DFT results

LaThNi2 [P21/m, No. 11]
functional: r2SCAN meta-GGA
per-atom electron population of the occupied La(5d) states: 2.3
E_F-referenced center of mass of the occupied La 5d partial DOS: -1.92 eV
per-atom electron population of the occupied La(4f) states: 0.2
E_F-referenced center of mass of the occupied La 4f partial DOS: -1.51 eV
per-atom electron population of the occupied Th(6d) states: 3.1
E_F-referenced center of mass of the occupied Th 6d partial DOS: -2.39 eV

CaIr3Si2 [P6/mmm]
functional: r2SCAN meta-GGA
absorption cross section per particle volume (C_abs/V) for a small sphere immersed in water, 400 to 700 nm: 22 μm²/μm³
absorption cross section per particle volume (C_abs/V) for a small sphere immersed in water, 700 to 1350 nm: 4.3 μm²/μm³